{"formula": "tetragonal ZrPtPd₂ intermetallic", "sg": "P4/mmm, No. 123", "xc": "HSE06", "remark": "doubtful: the average over energy may be far from the value at the Fermi level itself, and can even change the other way", "density of states within about 0.4 eV of the Fermi level [states/eV per atom]": 0.338}
{"formula": "tetragonal La₂Ni₄GeSb₃", "sg": "P4̄m2, No. 115", "case": "bismuth atom occupying an antimony lattice site (4-fold site), 1/12 substitution", "xc": "r2SCAN+rVV10", "substitution energy [eV]": 0.9}
{"formula": "tetragonal AuAgIn intermetallic", "sg": "I4mm, No. 107", "case": "(110) surface plane, 9.0 Å thin film", "xc": "LDA", "remark": "doubtful", "density of states within about 0.2 eV of the Fermi level [states/eV per atom]": 0.281}
{"formula": "Bi2Te3-type In2Te3", "sg": "R-3m", "case": "Cu substituting for In, 1 in 14", "xc": "r2SCAN+D3(BJ)", "lattice constant a [Å]": 4.260, "lattice constant c [Å]": 28.62, "mean distance from the doped site to its 6 nearest neighbours [Å]": 2.831, "change in volume per atom [%]": -2.733}
{"formula": "rhombohedral KCrSeTe", "sg": "R3m, No. 160", "case": "(112̄0) surface plane, 7.9 Å thin film", "xc": "r2SCAN", "ionization potential [eV]": 3.9}
{"formula": "cubic CaMgAgGa intermetallic", "sg": "F4̄3m, No. 216", "case": "lithium atom occupying a silver lattice site, 1/8 substitution", "xc": "r2SCAN", "density of states within about 0.4 eV of the Fermi level [states/eV per atom]": 0.421}
{"formula": "rhombohedral Ti₁₃Mo₁₃SiC₂₅", "sg": "R3, No. 146", "xc": "PBEsol", "density of states within about 0.4 eV of the Fermi level [states/eV per atom]": 0.123}
{"formula": "TlHgCl3", "sg": "Pnma", "case": "(100) surface, 9.1 Å film", "xc": "LDA", "ionization potential [eV]": 6.9}
{"formula": "monoclinic indium gallium sulfide (In₇GaS₈)", "sg": "Cm, No. 8", "xc": "PET-OMat-S+D3(BJ) (machine-learned potential)", "energy of formation [eV per atom]": -0.6}
{"formula": "V5P3", "sg": "P63/mcm", "case": "neutral P-on-V antisite (8-fold site), 32-atom cell", "xc": "r2SCAN", "mean outward shift of the defect site's first shell of neighbours [Å]": 0.027, "largest shift of a host atom [Å]": 0.226}
{"formula": "monoclinic Ca₂PdAuAl₂Ge₂", "sg": "Pm, No. 6", "xc": "r2SCAN", "calculated band gap [eV]": 0.0}
{"formula": "monoclinic Nb₅V intermetallic", "sg": "C2/m, No. 12", "xc": "PBEsol", "remark": "without LO-TO splitting", "top optical phonon [cm⁻¹]": 206}
{"formula": "orthorhombic Hf₈TeSeS₂", "sg": "Imm2, No. 44", "xc": "r2SCAN", "energy of formation [eV per atom]": -0.9}
{"formula": "hexagonal Mn₃Ga intermetallic", "sg": "P6₃/mmc, No. 194", "case": "(101̄0) surface plane, 13.2 Å thin film", "xc": "PBEsol", "remark": "not the ground state; doubtful", "mean distance to the nearest neighbour [Å]": 2.463, "distance between the film's outermost nuclei [Å]": 11.94, "shortest distance between two atoms [Å]": 2.419}
{"formula": "monoclinic TaW₄Mo intermetallic", "sg": "P2₁/m, No. 11", "case": "(010) surface plane, 8.9 Å thin film", "xc": "r2SCAN+rVV10", "density of states within about 0.2 eV of the Fermi level [states/eV per atom]": 0.652}
{"formula": "tetragonal barium iridium phosphide (BaIr₈P₄)", "sg": "I4/m, No. 87", "xc": "HSEsol", "calculated band gap [eV]": 0.0}
{"formula": "monoclinic Ni₆Au₂Sn₇Pb₅ intermetallic", "sg": "Pm, No. 6", "xc": "PBEsol", "volume [Å³ per atom]": 21}
{"formula": "monoclinic Ta₂MoGe₂Si₄", "sg": "C2, No. 5", "case": "(001) surface plane, 19.8 Å thin film", "xc": "LDA", "density of states within about 0.2 eV of the Fermi level [states/eV per atom]": 0.508}
{"formula": "orthorhombic Pb₃SnS₂Se₂", "sg": "Pmm2, No. 25", "case": "neutral sulfur vacancy (site 1 of 2), 32-atom cell, μ_i = μ_i(pure element)", "xc": "GAM", "remark": "doubtful: it includes the strain energy of another functional's geometry", "defect formation energy [eV]": 1.6}
{"formula": "orthorhombic Ba₅Ca intermetallic", "sg": "Amm2, No. 38", "xc": "r2SCAN", "energy of formation [eV per atom]": 0.0}
{"formula": "hexagonal magnesium sulfide (MgS)", "sg": "P6₃mc, No. 186", "case": "(101̄0) surface plane, 3.5 Å thin film", "xc": "r2SCAN+D3(BJ)", "remark": "doubtful: it includes the strain energy of another functional's geometry", "surface energy [J/m²]": 0.9}
{"formula": "CaMg8Cu4", "sg": "C2/m", "case": "neutral H interstitial, 26-atom cell", "xc": "r2SCAN", "largest shift of a host atom [Å]": 0.082}
{"formula": "monoclinic zirconium selenide (ZrSe₃)", "sg": "P2₁/m, No. 11", "case": "2D sheet, layer count 1", "xc": "rev-vdW-DF2", "ionization potential [eV]": 5.4}
{"formula": "LaIr2Ga2", "sg": "P4/nmm", "case": "(100) surface, 8.5 Å film", "xc": "r2SCAN", "calculated band gap [eV]": 0.0}
{"formula": "Y2HfP3", "sg": "I4/mmm", "xc": "TPSS", "density of states within about 0.4 eV of the Fermi level [states/eV per atom]": 0.263}
{"formula": "cubic WCrMn₄ intermetallic", "sg": "F4̄3m, No. 216", "case": "antimony atom occupying a chromium lattice site, 1/4 substitution", "xc": "MACE-MPA-0 (machine-learned potential)", "substitution energy [eV]": 1.2}
{"formula": "monoclinic Au₆Cu₂Ga intermetallic", "sg": "C2/m, No. 12", "case": "neutral gold on the copper site, supercell size: 36 atoms", "xc": "HSE06", "density of states within about 0.4 eV of the Fermi level [states/eV per atom]": 0.234}
{"formula": "tetragonal U₂N₂Te", "sg": "I4/mmm, No. 139", "case": "(101) surface plane, 11.0 Å thin film", "xc": "r2SCAN", "calculated band gap [eV]": 0.0}
{"formula": "orthorhombic LiCd₃Ti₄Al₄Ga₄", "sg": "Fmm2, No. 42", "xc": "MACE-MPA-0 (machine-learned potential)", "transverse speed of sound in a polycrystal [km/s]": 3.140, "elastic Debye temperature [K]": 407.7}
{"formula": "Zn5S3Te2", "sg": "R3m", "case": "Cl substituting for S (site 3 of 3), 1 in 12", "xc": "r2SCAN", "lattice constant a [Å]": 4.068, "lattice constant c [Å]": 49.14, "mean distance from the doped site to its 4 nearest neighbours [Å]": 2.666, "change in volume per atom [%]": 1.962}
{"formula": "rhombohedral Al₂B₄N₅As", "sg": "R3, No. 146", "case": "zinc atom occupying an aluminum lattice site (site 2 of 2), 1/8 substitution", "xc": "PBEsol", "net spin moment of the cell [μB]": 1, "largest spin moment on one atom [μB]": 0.120}
{"formula": "trigonal sodium thorium arsenide (Na₂ThAs₂)", "sg": "P3̄m1, No. 164", "xc": "r2SCAN-L", "remark": "doubtful", "hole mass (harmonic mean over directions) [m_e]": 1.056}